Relaxed structures from a DFT study of these cases, among others:
- the reaction Hf(NMe2)2* + F* + HNMe2(g) → Hf(NMe2)3* + HF(g) at the added Hf atom (originally bonded to 6 F) on HfF4(100) with one added HfF4 unit
- the reaction Hf(NMe2)3* + F* → HfF(NMe2)3(g) at the added Hf atom (originally bonded to 6 F) on HfF4(100) with one added HfF4 unit
- the reaction Hf* + 4 F* → HfF4(g) at the added Hf atom (originally bonded to 6 F) on HfF4(100) with one added HfF4 unit
- the reaction Hf* + 4 F* + 3 HNMe2(g) → HfF(NMe2)3(g) + 3 HF(g) at the added Hf atom (originally bonded to 6 F) on HfF4(100) with one added HfF4 unit
- the etch reaction HfF4(s) + 3 HNMe2(g) → HfF(NMe2)3(g) + 3 HF(g) of bulk HfF4 (C2/c)
- the reaction Hf(NMe2)2* + F* + Ga(NMe2)3(g) → Hf(NMe2)3* + GaF(NMe2)2(g) at the added Hf atom (originally bonded to 6 F) on HfF4(100) with one added HfF4 unit
- the reaction Hf* + 4 F* + 3 Ga(NMe2)3(g) → HfF(NMe2)3(g) + 3 GaF(NMe2)2(g) at the added Hf atom (originally bonded to 6 F) on HfF4(100) with one added HfF4 unit
- the added Hf atom (originally bonded to 6 F) carrying 2 NMe2 (the surface has 2 F fewer) on HfF4(100) with one added HfF4 unit

They can include metastable forms and reference structures, such as a clean host or a free molecule. Learned potentials proposed many of the starting structures, and made any amorphous part.

A slab (C6F129H18Hf33N3), relaxed in r2SCAN+rVV10 with the first 54 atoms held:
189
Lattice="12.5099 0 0 -3.1301 12.1119 0 0 0 35" pbc="T T F"
F 6.862 3.337 6
F -0.847 4.198 6.009
F -0.958 9.393 6
F 3.844 10.254 6.009
F 12.185 1.041 6.611
F 3.534 3.062 6.595
F 4.365 7.097 6.611
F 8.224 9.118 6.595
F 9.27 5.714 6.898
F 1.45 11.769 6.898
F 7.005 0.626 7.086
F -0.815 6.682 7.086
F 9.272 3.13 7.294
F 1.452 9.186 7.294
Hf 7.364 2.529 7.61
Hf 10.753 4.718 7.566
Hf -0.456 8.585 7.61
Hf 2.933 10.774 7.566
F 1.586 2.205 8.095
F 6.276 8.261 8.095
F 4.196 5.037 8.199
F 8.885 11.093 8.199
F 5.468 2.561 8.308
F 10.158 8.617 8.308
F 11.482 2.902 8.389
F 3.661 8.958 8.389
Hf -0.117 1.059 8.47
Hf 3.429 3.119 8.461
Hf 4.573 7.115 8.47
Hf 8.118 9.175 8.461
F 7.421 4.031 8.985
F -0.319 5.206 9.028
F -0.399 10.087 8.985
F 4.371 11.262 9.028
F 1.973 4.347 9.243
F 6.662 10.404 9.243
F 10.512 0.708 9.254
F 3.602 1.217 9.28
F 8.157 1.512 9.276
F 6.129 6.044 9.302
F 2.691 6.764 9.254
F 8.292 7.274 9.28
F 0.337 7.568 9.277
F -1.691 12.1 9.302
F 9.638 5.04 9.384
F 1.818 11.096 9.384
F 0.243 1.979 10.409
F 4.248 3.604 10.396
Hf 7.881 5.522 10.368
Hf 1.084 5.927 10.354
F 4.932 8.034 10.409
F 8.938 9.661 10.396
Hf 0.06 11.578 10.368
Hf 5.774 11.983 10.354
F 7.164 0.32 11.42
F 8.664 3.907 11.441
F 6.282 4.593 11.414
F 2.771 5.398 11.433
F -0.668 6.373 11.404
F 5.29 10.256 11.444
F -1.527 10.655 11.414
F 7.457 11.448 11.418
F 4.672 0.387 11.502
F 2.29 0.927 11.511
F 9.445 1.516 11.513
F 0.608 4.207 11.473
F 9.348 6.452 11.503
F 6.97 6.965 11.529
F 1.616 7.568 11.515
F 0.848 9.968 11.462
F -0.007 0.387 12.316
Hf 0.914 2.267 12.334
Hf 4.386 4.423 12.316
Hf 5.604 8.329 12.334
F 7.476 9.127 12.35
Hf 9.075 10.482 12.306
F 2.783 3.082 12.363
F 4.684 6.442 12.354
F 5.168 2.571 12.749
F 11.436 2.582 12.74
F 3.604 8.619 12.714
F 9.867 8.63 12.727
Hf 5.968 0.707 13.121
F 7.55 2.078 13.12
Hf 9.424 2.873 13.114
F 10.337 4.76 13.058
Hf 10.649 6.771 13.107
F -0.261 8.119 13.109
Hf 1.615 8.928 13.123
F 2.539 10.803 13.069
F 8.068 4.241 13.942
F 5.681 4.77 13.928
F -0.2 5.762 13.903
F 5.585 9.681 13.914
F -2.126 10.82 13.923
F 4.486 11.858 13.949
F 4.037 0.513 13.968
F 9.752 0.983 14.007
F 1.589 1.188 13.999
F 0.942 3.583 13.988
F 3.174 4.859 14.025
F 8.71 6.611 13.997
F 1.918 7.029 14.009
F 6.284 7.279 14.047
F 0.281 10.25 14.001
F 7.875 10.941 13.958
F 10.087 3.23 15.03
F -1.731 7.468 15.039
F 6.086 1.42 15.074
Hf 1.415 5.283 15.063
Hf 7.16 5.692 15.081
F 2.361 9.257 15.052
Hf 6.15 11.322 15.08
Hf -0.659 11.74 15.081
F 6.96 9.684 16.037
F 6.762 3.862 16.125
F -0.206 4.424 16.128
F -1.047 9.939 16.143
F 4.502 10.52 16.136
F 8.392 0.793 16.186
F 2.878 1.294 16.206
F 8.879 5.213 16.196
F 5.398 5.95 16.191
F 0.484 6.808 16.16
F 1.081 11.3 16.215
F -2.335 12.049 16.247
F 2.228 3.814 16.335
F 2.804 6.181 16.355
F 7.499 7.225 16.432
F 7.557 12.056 16.367
Hf 6.944 1.998 16.978
F 11.304 2.232 16.99
Hf 10.45 4.101 16.975
Hf -0.948 8.062 16.98
Hf 2.635 10.191 16.98
F 9.572 8.503 17.105
F 4.916 2.427 17.155
F 3.734 8.389 17.166
F 0.986 8.947 17.235
F 8.767 2.953 17.347
F 10.859 6.128 17.333
F 6.226 0.083 17.369
Hf 3.009 2.606 17.843
Hf 4.185 6.535 17.805
Hf 12.06 0.505 17.874
F 1.027 2.068 17.862
Hf 7.576 8.759 17.879
F 3.977 4.527 18.115
F 8.577 10.57 18.112
F 5.942 7.229 18.404
F 6.103 9.793 18.516
F 3.407 0.83 18.724
F 6.839 2.224 18.843
F 10.729 4.019 18.832
F -0.899 8.177 18.85
F 2.668 10.118 18.856
F 10.781 0.846 19.211
F -2.161 12.106 19.165
F 3.165 6.77 19.364
F 8.295 8.012 19.453
F 2.59 2.986 19.684
H 5.46 0.021 20.346
H 0.366 2.755 20.523
Hf 2.535 0.508 20.767
H -1.961 9.107 20.757
H 6.219 1.46 21.032
H 0.485 8.885 21.091
H -2.73 10.662 21.11
C 5.532 0.634 21.249
N -0.62 10.671 21.257
C -1.908 10 21.389
C 0.169 2.389 21.532
H 11.635 2.052 21.566
H 1.426 10.3 21.578
N 4.229 1.125 21.662
C 0.461 9.806 21.687
N 1.079 1.318 21.893
H 5.994 0.014 22.031
H 0.267 3.246 22.213
H -2.077 9.685 22.428
H 4.968 2.896 22.544
H 0.343 9.516 22.741
C 4.346 2.025 22.794
H 3.363 2.384 23.099
C 0.776 0.787 23.211
H 12.26 0.395 23.261
H -1.668 12.09 23.471
H 4.816 1.526 23.653
H 0.87 1.566 23.979

A slab (C6F129H18Hf33N3), relaxed in r2SCAN+rVV10 with the first 54 atoms held:
189
Lattice="12.5099 0 0 -3.1301 12.1119 0 0 0 35" pbc="T T F"
F 6.862 3.337 6
F -0.847 4.198 6.009
F -0.958 9.393 6
F 3.844 10.254 6.009
F 12.185 1.041 6.611
F 3.534 3.062 6.595
F 4.365 7.097 6.611
F 8.224 9.118 6.595
F 9.27 5.714 6.898
F 1.45 11.769 6.898
F 7.005 0.626 7.086
F -0.815 6.682 7.086
F 9.272 3.13 7.294
F 1.452 9.186 7.294
Hf 7.364 2.529 7.61
Hf 10.753 4.718 7.566
Hf -0.456 8.585 7.61
Hf 2.933 10.774 7.566
F 1.586 2.205 8.095
F 6.276 8.261 8.095
F 4.196 5.037 8.199
F 8.885 11.093 8.199
F 5.468 2.561 8.308
F 10.158 8.617 8.308
F 11.482 2.902 8.389
F 3.661 8.958 8.389
Hf -0.117 1.059 8.47
Hf 3.429 3.119 8.461
Hf 4.573 7.115 8.47
Hf 8.118 9.175 8.461
F 7.421 4.031 8.985
F -0.319 5.206 9.028
F -0.399 10.087 8.985
F 4.371 11.262 9.028
F 1.973 4.347 9.243
F 6.662 10.404 9.243
F 10.512 0.708 9.254
F 3.602 1.217 9.28
F 8.157 1.512 9.276
F 6.129 6.044 9.302
F 2.691 6.764 9.254
F 8.292 7.274 9.28
F 0.337 7.568 9.277
F -1.691 12.1 9.302
F 9.638 5.04 9.384
F 1.818 11.096 9.384
F 0.243 1.979 10.409
F 4.248 3.604 10.396
Hf 7.881 5.522 10.368
Hf 1.084 5.927 10.354
F 4.932 8.034 10.409
F 8.938 9.661 10.396
Hf 0.06 11.578 10.368
Hf 5.774 11.983 10.354
F 7.162 0.308 11.421
F 6.278 4.598 11.412
F 2.774 5.401 11.433
F -0.666 6.37 11.406
F 5.296 10.256 11.444
F -1.53 10.657 11.41
F 7.462 11.454 11.418
F 4.669 0.386 11.508
F 2.29 0.928 11.511
F 9.446 1.518 11.509
F 8.653 3.913 11.456
F 0.609 4.207 11.47
F 9.352 6.456 11.496
F 6.973 6.97 11.52
F 1.614 7.57 11.514
F 0.844 9.97 11.469
F -0.003 0.39 12.329
Hf 0.915 2.268 12.334
Hf 4.386 4.424 12.316
Hf 5.606 8.33 12.333
F 7.477 9.134 12.35
Hf 9.076 10.484 12.308
F 2.782 3.086 12.363
F 4.686 6.444 12.363
F 5.165 2.569 12.744
F 11.435 2.581 12.73
F 3.603 8.623 12.709
F 9.864 8.628 12.726
Hf 5.967 0.709 13.124
F 7.551 2.068 13.096
Hf 9.428 2.866 13.118
F 10.326 4.757 13.052
Hf 10.646 6.769 13.103
F -0.26 8.115 13.113
Hf 1.616 8.928 13.127
F 2.532 10.805 13.076
F 5.695 4.76 13.922
F -0.216 5.758 13.914
F 5.585 9.681 13.915
F -2.115 10.818 13.914
F 4.04 0.518 13.99
F 9.745 0.979 14.01
F 1.607 1.201 14.005
F 0.933 3.59 13.981
F 8.069 4.188 14.001
F 3.179 4.858 14.03
F 8.71 6.577 13.984
F 1.922 7.019 14.001
F 6.317 7.282 14.024
F 0.283 10.242 14.022
F 7.877 10.946 13.966
F 4.474 11.855 13.963
F 10.14 3.225 15.024
F -1.754 7.489 15.032
F 6.09 1.461 15.068
Hf 1.413 5.284 15.061
Hf 7.159 5.687 15.082
F 2.372 9.244 15.052
Hf 6.146 11.317 15.086
Hf -0.662 11.744 15.09
F 6.972 9.681 16.037
F 5.375 6.057 16.103
F 0.471 6.827 16.124
F 4.514 10.496 16.141
F 8.374 0.791 16.174
F 6.701 3.905 16.203
F -0.182 4.424 16.155
F 8.883 5.199 16.192
F -1.064 9.964 16.17
F 1.091 11.292 16.214
F -2.392 12.059 16.189
F 2.844 1.236 16.297
F 2.231 3.778 16.296
F 2.767 6.156 16.397
F 7.525 7.215 16.426
F 7.526 12.067 16.399
Hf 6.937 1.996 16.987
F 11.319 2.231 17.025
Hf 10.457 4.097 16.971
Hf -0.952 8.065 16.968
Hf 2.637 10.184 16.983
F 9.571 8.507 17.129
F 4.906 2.312 17.228
F 3.718 8.381 17.196
F 0.978 8.947 17.223
F 8.765 2.949 17.308
F 10.861 6.127 17.311
F 6.245 0.064 17.351
Hf 4.214 6.521 17.79
Hf 12.076 0.476 17.868
Hf 2.993 2.672 17.865
Hf 7.561 8.739 17.881
F 1.025 2.015 17.954
F 4.184 4.512 17.954
F 8.52 10.56 18.119
F 5.983 7.187 18.394
F 6.06 9.746 18.502
F 10.67 4.036 18.838
F -0.875 8.141 18.84
F 6.904 2.146 18.863
F 2.631 10.134 18.86
F 3.292 1.058 18.999
F -2.085 11.904 19.046
F 10.89 0.845 19.284
F 3.24 6.657 19.388
F 2.436 3.551 19.455
F 8.292 8.05 19.478
H 5.131 0.602 20.661
H -2.559 10.127 20.841
Hf 2.182 0.451 20.882
H -1.394 8.81 20.937
H 5.377 2.327 20.955
H 11.671 2.581 21.017
H 0.872 3.038 20.964
C 4.998 1.397 21.401
C -1.722 9.731 21.423
C 0.119 2.498 21.545
N -0.634 10.697 21.513
N 0.498 1.105 21.743
H 0.913 9.274 21.659
N 3.612 1.522 21.813
H 11.044 0.377 21.998
C 0.518 10.144 22.199
H 5.647 1.157 22.255
H 1.311 10.888 22.278
H 3.758 3.547 22.405
H -2.102 9.473 22.421
C 12.011 0.395 22.518
H 0.018 3.017 22.508
H 9.192 11.48 22.706
C 3.455 2.568 22.804
H 2.417 2.636 23.129
H 0.254 9.817 23.213
H 11.857 0.882 23.49
H 4.075 2.368 23.689

A slab (C6F129H18Hf33N3), relaxed in r2SCAN+rVV10 with the first 54 atoms held:
189
Lattice="12.5099 0 0 -3.1301 12.1119 0 0 0 35" pbc="T T F"
F 6.862 3.337 6
F -0.847 4.198 6.009
F -0.958 9.393 6
F 3.844 10.254 6.009
F 12.185 1.041 6.611
F 3.534 3.062 6.595
F 4.365 7.097 6.611
F 8.224 9.118 6.595
F 9.27 5.714 6.898
F 1.45 11.769 6.898
F 7.005 0.626 7.086
F -0.815 6.682 7.086
F 9.272 3.13 7.294
F 1.452 9.186 7.294
Hf 7.364 2.529 7.61
Hf 10.753 4.718 7.566
Hf -0.456 8.585 7.61
Hf 2.933 10.774 7.566
F 1.586 2.205 8.095
F 6.276 8.261 8.095
F 4.196 5.037 8.199
F 8.885 11.093 8.199
F 5.468 2.561 8.308
F 10.158 8.617 8.308
F 11.482 2.902 8.389
F 3.661 8.958 8.389
Hf -0.117 1.059 8.47
Hf 3.429 3.119 8.461
Hf 4.573 7.115 8.47
Hf 8.118 9.175 8.461
F 7.421 4.031 8.985
F -0.319 5.206 9.028
F -0.399 10.087 8.985
F 4.371 11.262 9.028
F 1.973 4.347 9.243
F 6.662 10.404 9.243
F 10.512 0.708 9.254
F 3.602 1.217 9.28
F 8.157 1.512 9.276
F 6.129 6.044 9.302
F 2.691 6.764 9.254
F 8.292 7.274 9.28
F 0.337 7.568 9.277
F -1.691 12.1 9.302
F 9.638 5.04 9.384
F 1.818 11.096 9.384
F 0.243 1.979 10.409
F 4.248 3.604 10.396
Hf 7.881 5.522 10.368
Hf 1.084 5.927 10.354
F 4.932 8.034 10.409
F 8.938 9.661 10.396
Hf 0.06 11.578 10.368
Hf 5.774 11.983 10.354
F 7.162 0.309 11.42
F 6.278 4.597 11.412
F 2.772 5.401 11.434
F -0.665 6.375 11.406
F 5.295 10.256 11.443
F -1.529 10.656 11.412
F 7.461 11.452 11.417
F 4.669 0.386 11.506
F 2.29 0.927 11.512
F 9.447 1.518 11.508
F 8.653 3.914 11.455
F 0.609 4.208 11.471
F 9.352 6.458 11.495
F 6.972 6.968 11.523
F 1.613 7.57 11.514
F 0.846 9.968 11.463
F -0.004 0.39 12.325
Hf 0.915 2.268 12.335
Hf 4.386 4.424 12.316
Hf 5.606 8.328 12.333
F 7.477 9.13 12.349
Hf 9.077 10.483 12.308
F 2.782 3.085 12.362
F 4.685 6.442 12.361
F 5.166 2.57 12.742
F 11.436 2.582 12.73
F 3.603 8.621 12.71
F 9.866 8.63 12.731
F 10.326 4.759 13.048
Hf 5.967 0.71 13.123
F 7.551 2.071 13.095
Hf 9.428 2.868 13.117
Hf 10.645 6.769 13.106
F -0.26 8.116 13.124
Hf 1.615 8.928 13.124
F 2.536 10.804 13.071
F 5.694 4.76 13.923
F -0.21 5.755 13.907
F 5.584 9.682 13.912
F -2.122 10.824 13.919
F 4.045 0.521 13.986
F 9.743 0.982 14.008
F 1.601 1.197 14.006
F 0.939 3.586 13.986
F 8.069 4.189 14.002
F 3.181 4.853 14.033
F 8.701 6.579 13.978
F 1.925 7.019 13.998
F 6.304 7.281 14.032
F 0.281 10.256 14.001
F 7.874 10.944 13.959
F 4.474 11.858 13.962
F 10.144 3.232 15.016
F -1.758 7.466 15.038
F 6.089 1.464 15.069
Hf 1.416 5.286 15.061
Hf 7.157 5.686 15.085
F 2.359 9.246 15.051
Hf 6.146 11.316 15.081
Hf -0.657 11.746 15.088
F 6.97 9.683 16.035
F -0.184 4.434 16.149
F 5.375 6.032 16.123
F 0.473 6.829 16.125
F -1.055 9.941 16.143
F 4.511 10.497 16.133
F 8.383 0.782 16.179
F 6.71 3.902 16.202
F 8.889 5.213 16.189
F 1.079 11.286 16.218
F -2.358 12.042 16.226
F 2.872 1.261 16.264
F 2.224 3.792 16.325
F 2.775 6.167 16.384
F 7.514 7.217 16.427
F 7.549 12.07 16.369
Hf 6.949 1.992 16.984
F 11.327 2.238 17
Hf 10.46 4.104 16.967
Hf -0.951 8.064 16.975
Hf 2.637 10.183 16.982
F 9.569 8.506 17.122
F 3.727 8.384 17.179
F 0.982 8.944 17.236
F 6.234 0.064 17.335
F 4.926 2.339 17.277
F 8.774 2.952 17.283
F 10.868 6.13 17.333
Hf 4.204 6.529 17.794
Hf 12.059 0.49 17.864
F 1.028 1.998 17.922
Hf 2.989 2.653 17.874
Hf 7.562 8.743 17.879
F 4.117 4.522 18.004
F 8.525 10.565 18.109
F 5.973 7.193 18.399
F 6.064 9.753 18.5
F 10.672 4.022 18.831
F -0.891 8.179 18.846
F 3.299 0.959 18.912
F 6.981 2.101 18.86
F 2.651 10.127 18.858
F -2.155 11.932 19.13
F 10.797 0.846 19.212
F 3.207 6.704 19.375
F 2.457 3.385 19.542
F 8.287 8.051 19.477
H 5.004 2.228 20.164
Hf 2.329 0.294 20.803
H -1.674 8.645 21.003
H 9.789 10.054 20.998
C 4.989 2.084 21.244
H 0.718 8.907 21.192
N -0.68 10.476 21.34
H 5.983 1.709 21.521
C -1.845 9.615 21.48
H 8.733 11.835 21.531
N 3.946 1.17 21.628
H 11.218 1.35 21.726
H 4.861 3.068 21.719
H 1.396 10.464 21.685
N 0.816 1.23 21.757
C 0.531 9.808 21.79
C 12.017 0.671 22.048
H 0.214 3.239 21.99
H 1.949 2.955 22.179
C 0.962 2.537 22.38
H -2.092 9.439 22.536
H 0.452 9.501 22.843
H 11.892 0.49 23.125
C 3.96 0.919 23.064
H 3.14 0.251 23.357
H 4.897 0.441 23.378
H 0.823 2.476 23.469
H 3.842 1.85 23.636

A slab (C6F129H18Hf33N3), relaxed in r2SCAN+rVV10 with the first 54 atoms held:
189
Lattice="12.5099 0 0 -3.1301 12.1119 0 0 0 35" pbc="T T F"
F 6.862 3.337 6
F -0.847 4.198 6.009
F -0.958 9.393 6
F 3.844 10.254 6.009
F 12.185 1.041 6.611
F 3.534 3.062 6.595
F 4.365 7.097 6.611
F 8.224 9.118 6.595
F 9.27 5.714 6.898
F 1.45 11.769 6.898
F 7.005 0.626 7.086
F -0.815 6.682 7.086
F 9.272 3.13 7.294
F 1.452 9.186 7.294
Hf 7.364 2.529 7.61
Hf 10.753 4.718 7.566
Hf -0.456 8.585 7.61
Hf 2.933 10.774 7.566
F 1.586 2.205 8.095
F 6.276 8.261 8.095
F 4.196 5.037 8.199
F 8.885 11.093 8.199
F 5.468 2.561 8.308
F 10.158 8.617 8.308
F 11.482 2.902 8.389
F 3.661 8.958 8.389
Hf -0.117 1.059 8.47
Hf 3.429 3.119 8.461
Hf 4.573 7.115 8.47
Hf 8.118 9.175 8.461
F 7.421 4.031 8.985
F -0.319 5.206 9.028
F -0.399 10.087 8.985
F 4.371 11.262 9.028
F 1.973 4.347 9.243
F 6.662 10.404 9.243
F 10.512 0.708 9.254
F 3.602 1.217 9.28
F 8.157 1.512 9.276
F 6.129 6.044 9.302
F 2.691 6.764 9.254
F 8.292 7.274 9.28
F 0.337 7.568 9.277
F -1.691 12.1 9.302
F 9.638 5.04 9.384
F 1.818 11.096 9.384
F 0.243 1.979 10.409
F 4.248 3.604 10.396
Hf 7.881 5.522 10.368
Hf 1.084 5.927 10.354
F 4.932 8.034 10.409
F 8.938 9.661 10.396
Hf 0.06 11.578 10.368
Hf 5.774 11.983 10.354
F 7.157 0.306 11.415
F 6.28 4.601 11.412
F 2.777 5.401 11.421
F -0.662 6.366 11.416
F 5.298 10.258 11.446
F -1.531 10.658 11.407
F 7.467 11.456 11.417
F 4.665 0.384 11.51
F 2.291 0.929 11.513
F 9.441 1.51 11.52
F 8.651 3.912 11.459
F 0.612 4.205 11.461
F 9.353 6.457 11.495
F 6.976 6.977 11.517
F 1.617 7.567 11.52
F 0.845 9.967 11.465
F 0.002 0.392 12.341
Hf 0.915 2.27 12.334
Hf 4.385 4.427 12.313
Hf 5.607 8.33 12.334
Hf 9.077 10.485 12.31
F 2.782 3.088 12.374
F 4.69 6.445 12.353
F 7.477 9.139 12.36
F 5.167 2.569 12.737
F 11.428 2.576 12.716
F 3.604 8.621 12.714
F 9.862 8.629 12.727
F 10.325 4.757 13.043
Hf 5.97 0.71 13.118
F 7.553 2.068 13.092
Hf 9.43 2.87 13.125
Hf 10.641 6.771 13.108
F -0.261 8.113 13.112
Hf 1.614 8.927 13.125
F 2.531 10.805 13.078
F 5.693 4.757 13.921
F -0.24 5.76 13.945
F 5.587 9.68 13.922
F -2.109 10.818 13.908
F 4.04 0.526 13.996
F 9.745 0.993 14.038
F 1.617 1.217 14.02
F 0.898 3.609 13.954
F 8.074 4.18 14.015
F 3.17 4.903 13.997
F 8.709 6.57 13.987
F 1.911 7.025 14.022
F 6.313 7.277 14.022
F 0.282 10.244 14.011
F 7.875 10.959 13.974
F 4.483 11.851 13.954
F 10.171 3.242 15.029
F -1.756 7.501 15.034
F 2.37 9.241 15.049
F 6.099 1.451 15.056
Hf 1.406 5.279 15.063
Hf 7.152 5.683 15.088
Hf 6.14 11.32 15.091
Hf -0.654 11.744 15.089
F 6.972 9.681 16.04
F 2.317 3.682 16.084
F 5.358 6.053 16.105
F 0.472 6.835 16.129
F 4.518 10.484 16.148
F -2.422 12.044 16.144
F 8.349 0.782 16.185
F 6.7 3.913 16.197
F -0.143 4.401 16.212
F 8.89 5.204 16.201
F -1.055 9.968 16.172
F 1.109 11.269 16.194
F 2.832 1.164 16.382
F 7.518 7.213 16.414
F 7.498 12.057 16.445
F 2.725 6.047 16.494
Hf 6.9 1.998 16.986
Hf 10.453 4.098 16.987
Hf -0.955 8.071 16.976
Hf 2.646 10.162 16.975
F 11.273 2.209 17.077
F 4.869 2.337 17.124
F 3.699 8.325 17.137
F 9.561 8.51 17.081
F 0.976 8.944 17.25
F 8.742 2.947 17.305
F 10.877 6.132 17.331
F 6.226 0.053 17.367
Hf 12.105 0.459 17.844
Hf 2.952 2.763 17.807
Hf 4.217 6.497 17.819
F 1.02 1.991 17.906
Hf 7.578 8.734 17.871
F 4.314 4.491 18.04
F 8.576 10.55 18.127
F 5.98 7.228 18.367
F 6.125 9.78 18.543
F -0.955 8.255 18.847
F 2.722 10.054 18.849
F 6.814 2.178 18.859
F 10.615 4.044 18.856
F 2.051 4.06 18.881
F -1.94 11.898 18.953
F 3.322 1.417 19.181
F 11.132 0.831 19.417
F 8.322 7.956 19.421
F 3.351 6.713 19.467
H -2.237 9.768 20.451
H 2.684 11.613 20.662
H 5.018 1.065 20.84
Hf 2.092 0.311 20.86
H 0.625 3.633 20.921
H 8.608 10.075 20.963
H -0.113 2.038 21.13
C 5.104 0.068 21.274
H 1.492 9.563 21.265
C 9.654 10.074 21.299
N 0.682 11.509 21.335
H 3.02 3.942 21.527
C 0.611 2.741 21.558
N 1.934 2.137 21.66
N -2.47 11.38 21.805
H -0.152 9.668 21.921
C 0.816 10.169 21.881
H 9.751 9.297 22.068
C 2.921 3.06 22.175
H 5.536 0.175 22.279
H 3.896 2.577 22.259
H 0.228 3.031 22.546
H 8.14 11.861 22.596
H 1.224 10.195 22.9
C 9.191 11.785 22.908
H 2.64 3.421 23.174
H 0.127 0.638 23.303
H 9.239 11.054 23.726
